DFT results

| formula | space group | system | functional | remark | result |
|---|---|---|---|---|---|
| free pair of neutral barium and tantalum atoms | - | lowest-energy electronic solution found, vs. two non-interacting atoms | scalar-relativistic CCSD(T) | not checked against measurements; lacks spin-orbit coupling, which matters here | interaction energy (2.6 Å apart) -0.608 eV |
| C vacancy near the interface of SiO2 on 4H-SiC(11-20) | - | 0.8 Å into the 4H-SiC from interface 2, at a site bonded to 1 O + 3 Si | HSE06 | one site in one model; the defect moves or rebonds away from this site; this method missed its lab check | isotropic Si-29 hyperfine coupling of the atom with the most spin (charge state +1) -794.7 MHz |
| beta-silicon nitride | - | Ti atom occupying a Si lattice site complexed with a vacancy on the N sublattice (TiSi–VN), charge 0, spin 1/2, on the N site with 3 Si at a mean 1.73 Å, about Cs symmetry, nucleus: Si with 4 N at 1.71 to 1.74 Å, 3.17 Å from the atom with the most spin, mean of 2 alike | r2SCAN on HSE06 geometries | the isotropic part lacks core polarization | isotropic ²⁹Si hyperfine coupling a -7.63 MHz; axial ²⁹Si hyperfine coupling b (A∥ = a + 2b) -0.38 MHz |
| Ni2Si | Pnma | Ni vacancy, the 4c Ni site whose nearest neighbor is Si at 2.29 Å | PBEsol + dilute-defect thermodynamics | not checked against measurements | effective formation energy at low temperature (stoichiometric crystal) 0.93 eV |
| O adatom on Al/Sc-terminated Al3Sc(111) | - | - | rev-vdW-DF2 | - | shortest bond from adsorbate O to surface Al 1.84 Å; shortest bond from adsorbate O to surface Sc 2.03 Å |
| OH-covered SiO2 (0001) surface (α-quartz model) with 9.7 silanediol-type hydroxyls per nm², counted as OH | - | etch step (*O)2Si(OH)2 + HF(g) → (*O)2SiF(OH) + H2O(g) (HF replacing OH), 1.44 nm^2 surface supercell | HSE06-D3(BJ)//r2SCAN+rVV10 | not checked against measurements | adsorption energy before reaction (negative if bound) -0.55 eV; reaction energy (from the separated reactants to the separated products) 0.02 eV; reaction energy (from the separated reactants to the separated products, at the best site found) -0.07 eV; reaction energy (from the separated reactants to the adsorbed products, before desorption) -0.52 eV; desorption energy of the gaseous product 0.54 eV |
| an adatom of F on free-standing monolayer GaS | - | - | HSE06 | the same atoms are lower as another defect; such values missed their lab check | transition level above valence band (+1/0) 1.39 eV; transition level below conduction band (+1/0) 1.85 eV; transition level relative to the vacuum level (+1/0) -5.39 eV; transition level above valence band (0/-1) 1.94 eV; transition level below conduction band (0/-1) 1.30 eV; transition level relative to the vacuum level (0/-1) -4.84 eV |
| pristine MgO(100) | - | O atom (bonded to H and C, and to Mg of the surface; donating an H bond to O) of intact adsorbed acetylacetone (enol), θ = 0.71 nm⁻² | r2SCAN ΔSCF on r2SCAN+rVV10 geometries | at best metastable, as a reacted form is lower | initial-state part of the O 1s shift (relative to the substrate's own line) 4.17 eV |
| a-InGaZnO4 at a low density of 5.24 g/cm³ | - | Zn atom (bonded to 5 O; 3.21 Å from the defect) at an O vacancy holding one H (charge -1; as H on metal; the missing O was bonded to 1 Ga and 2 Zn; nearest metals Zn at 1.3 Å, Zn at 1.6 Å, Ga at 1.7 Å, In at 3.1 Å and Zn at 3.5 Å) | HSE06 on r2SCAN geometries | such values missed their lab check; a learned potential made the glass; metals trap two of the electrons, and in HSE06 such forms are almost never as stable as charge +1 | quadrupole coupling C_Q of ⁶⁷Zn -12.2 MHz |
| amorphous oxide with a metal composition of In:Ga:Zn = 4:2:3 | - | O atom (bonded to 2 In and 2 Zn; 2.87 Å from the defect) at an O vacancy (charge +2; the missing O was bonded to 2 In, 1 Ga and 1 Zn; nearest metals Ga at 2.0 Å, In at 2.1 Å, In at 2.5 Å, Zn at 2.6 Å and Zn at 3.2 Å) | LAK on r2SCAN geometries | such values missed their lab check; a learned potential made the glass | quadrupole coupling C_Q of ¹⁷O -1.99 MHz |
| Co(iPr-amd) adsorbed on Co(0001) | - | iPr-amd: N,N'-diisopropylacetamidinate | optB88-vdW//rev-vdW-DF2 | the same calculation in rev-vdW-DF2 missed its lab check | formation energy (against Co(s), CH4(g), NH3(g) and H2(g)) 6.04 eV |
| clean Cu(111) surface | - | reaction [C6H5S]* + Ru(EtCp)2 → EtCp* + [C6H5S]Ru(EtCp) (Ru(EtCp)2 = bis(ethylcyclopentadienyl)ruthenium) at a full inhibitor layer of benzenethiol (bound by PhSH → C6H5S* + ½ H2; 5.4 per nm²), simulation cell cross-section 1.48 nm² | r2SCAN+rVV10 | a surface atom is drawn up, over an unknown barrier; an inhibitor lifts off the surface, over an unknown barrier; an unconfirmed saddle | Bader charge of the reacting Cu atom at the transition state 0.49 e; Bader charge of the reacting S atom at the transition state -0.34 e; Bader charge of the reacting Ru atom at the transition state 0.62 e |
| interstitial hydrogen near the interface between amorphous HfO2 and the underlying amorphous InGaZn4O7 | - | 0.5 Å from interface 2 in a-InGaZn4O7, bonded to 1 O for q = +1 and to 2 Zn for q = -1 | r2SCAN | one site in one model; shallow levels aren't counted | stable charge across the gap of amorphous InGaZn4O7 1 e |
| the gas-phase reaction CrO2Me2 → CrO2Me + Me | - | - | ωB97M-V//PBE0-D3(BJ) | - | bond dissociation enthalpy at 298 K 219.7 kJ/mol; Gibbs energy of reaction at 298 K and 1 bar 169 kJ/mol; Gibbs energy of reaction at 500 K and 1 bar 136 kJ/mol; Gibbs energy of reaction at 700 K and 1 bar 103 kJ/mol |
| gaseous n-C3F7 | - | name: heptafluoropropyl radical | ωB97M-V//ωB97X-D3(BJ) | - | C 2p share of the extra electron's orbital in the relaxed anion 53 %; F 2p share of the extra electron's orbital in the relaxed anion 22 %; C 2s share of the extra electron's orbital in the relaxed anion 20 %; share of the extra electron's orbital in the relaxed anion that lies outside the free atoms' occupied shells 6 %; root-mean-square radius of the extra electron's orbital in the relaxed anion 1.3 Å |
| cleavage of the MoBr2–Br bond in gas-phase MoBr3 | - | - | PBE0-D3(BJ)//ωB97X-D3(BJ) | not checked against measurements | bond dissociation energy at 0 K 3.33 eV |
| SiH3(NEt2) adsorbed on Si(100)-(2×1), with one H on each dimer atom | - | coverage 0.85 × 10¹⁴ cm⁻², molecular state | r2SCAN+rVV10 | - | shortest nonbonded distance from adsorbate Si to surface H 3.03 Å; largest change in Si-H bond length on adsorption 0.017 Å |
| SF6/m-HfO2(-111) (clean surface) | - | coverage 0.76 × 10¹⁴ cm⁻², molecular state | RPBE-D3//r2SCAN+rVV10 | not checked against measurements | adsorption energy (negative if bound) -0.21 eV |
| amorphous oxide with a metal composition of In:Ga:Zn = 1:4:1 | - | Ga atom (neighbours O at 1.81, 1.83, 1.83 and 1.87 Å; nearest metal Ga at 2.89 Å), sample 1, generated by quenching, no defect introduced | HSE06 ΔSCF on r2SCAN geometries | not checked against measurements; a learned potential made the glass | core-level Ga 2p binding-energy shift (relative to its element's mean in the defect-free film) -0.01 eV |
| aqueous Ge–Ge hydrolysis of the germanium model cluster GeF3–GeH3 | - | associative mechanism in pure water, 3 extra explicit H2O, alternative to the lowest-energy path found | r2SCAN-D4/SMD//B3LYP-D4 | this method missed its lab check; ωB97M-V's barriers for Ge and SiGe are far above those from measured etch rates | Gibbs energy barrier at 25 °C (largest rise from the reactants or any minimum reached first) 165.1 kJ/mol |
| Mo_Si defect in the first atomic layer of Si-terminated t-WSi2(112) | - | - | rev-vdW-DF2 | this method missed its lab check on pure metals | substitution energy (Mo taken from solid Mo, Si returned to solid Si) 1.94 eV; segregation energy (from the like site 4.4 Å deep, negative if this site is favored) -0.11 eV |
| monoclinic zirconia | P2_1/c | Al atom occupying a Zr lattice site complexed with a F atom occupying an O lattice site (AlZr–FO), charge 0, on the O site with 3 Zr at 2.05 to 2.16 Å, atom: Al with 5 O at 1.84 to 2.00 Å and 1 F at 2.36 Å, part of the defect | r2SCAN | - | Bader charge of Al (ground state) 2.52 e |
| the reaction BH3* → BH2* + H* on Mo(111) | - | - | harmonic transition-state theory on optB88-vdW//rev-vdW-DF2 | the same calculation in rev-vdW-DF2 missed its lab check on barriers | log10 of the forward rate constant in s⁻¹ (200 °C) 10.4; log10 of the forward rate constant in s⁻¹ (300 °C) 10.9; log10 of the forward rate constant in s⁻¹ (400 °C) 11.3; log10 of the backward rate constant in s⁻¹ (300 °C, per site at unit coverages) 8.1; log10 of the reaction probability per collision from the gas (300 °C) 0.0 |
| [CoCl3(OH)(H2O)2]- in aqueous media | - | singlet state, octahedral geometry | ωB97M-V/SMD//B3LYP-D4 with no outer waters | a closed shell was kept, though an open one is lower | HOMO energy -9.377 eV; LUMO energy (may be a diffuse state) -0.243 eV; continuum solvation energy -267.9 kJ/mol; dipole moment (about the center of mass) 7.13 D |
| BN | F-43m | C on B's site next to a vacancy of B, in its lowest form at each charge | HSE06 | not checked against measurements | lowest principal value of the elastic dipole (positive if it expands the crystal) (charge 0) -4.6 eV; middle principal value of the elastic dipole (positive if it expands the crystal) (charge 0) -3.9 eV; highest principal value of the elastic dipole (positive if it expands the crystal) (charge 0) 6.4 eV |
| the reaction WOI4* → WI4* + O* on W(110) | - | - | harmonic transition-state theory on r2SCAN+rVV10//rev-vdW-DF2 | the same calculation in rev-vdW-DF2 missed its lab check on barriers; no saddle, as the path falls straight to the products; a reactant or product has no intact minimum; further bonds break past the saddle | log10 of the backward rate constant in s⁻¹ (300 °C, per site at unit coverages) 3.8 |
| bare Ir(111) | - | C atom (in CH3; bonded to 3 H, and to Ir of the surface) of reacted AlHMe2 (split into CH3Al (on Ir), H (on Ir) and CH3 (on Ir)), coverage 0.98 per nm² | PBEsol ΔSCF on r2SCAN+rVV10 geometries | its lab check passed, but had no case like this; other products may be lower | core-level C 1s binding energy (from the Fermi level, calibrated to one measured line) 282.83 eV |
| gaseous GeCl3(NEt2) | - | name: trichloro(diethylamino)germane | ωB97M-V//ωB97X-D3(BJ) | not checked against measurements | vertical ionization energy 8.90 eV; adiabatic electron affinity 1.41 eV; anion vertical detachment energy 3.13 eV |
| Si-substituted anatase TiO2 (1 Si on Ti sites per 8 formula units) | - | (001)-oriented film under +2% biaxial strain, space group P-42m, axes of the ideal anatase cell with a ≤ b | PBEsol | not checked against measurements | lattice constant a 3.803 Å; lattice constant b 3.803 Å; lattice constant c 9.246 Å; volume per formula unit 33.43 Å³ |
| zincite (zinc oxide) | - | As atom occupying an O lattice site (AsO), defect charge -1, concentration 1e20 cm⁻³, carrier-phonon scattering not included | HSE06 (partly with r2SCAN force constants) + T-matrix and Boltzmann transport | the same calculation in r2SCAN missed its lab check on dopants that give free carriers; the defect's scattering is probably a little low; the longest shear waves are probably too slow | mean phonon-defect scattering rate from the force-constant change alone (0.5 THz) 0.048 ns⁻¹; mean phonon-defect scattering rate from the force-constant change alone (1 THz) 0.81 ns⁻¹ |
| gaseous Zn(MeCp)2⁺ | - | doublet, cation of: bis(methylcyclopentadienyl)zinc | ωB97X-D3(BJ) | - | Hirshfeld charge on the Zn atom 0.52 e; least positive Hirshfeld charge on one methylcyclopentadienyl ligand 0.00 e; most positive Hirshfeld charge on one methylcyclopentadienyl ligand 0.49 e; Hirshfeld spin population on the Zn atom 0.01; lowest Hirshfeld spin population on one methylcyclopentadienyl ligand 0.03; highest Hirshfeld spin population on one methylcyclopentadienyl ligand 0.97 |
| amorphous In2O3 | - | In atom (neighbours O at 2.04, 2.05, 2.07 and 2.14 Å; nearest metal In at 3.38 Å; 2.38 Å from the defect) at an O vacancy (charge +1; the missing O was bonded to 4 In; nearest metals In at 2.0 Å, In at 2.3 Å, In at 2.4 Å, In at 2.8 Å and In at 4.0 Å) | LAK on r2SCAN geometries | not checked against measurements; a learned potential made the glass; it may ionize in a larger cell; the isotropic part lacks core polarization; this form is never the stable one in HSE06 | isotropic ¹¹⁵In hyperfine coupling 51.0 MHz; principal ¹¹⁵In hyperfine value (smallest in size) 46.0 MHz; principal ¹¹⁵In hyperfine value (middle in size) 47.0 MHz; principal ¹¹⁵In hyperfine value (largest in size) 62.0 MHz |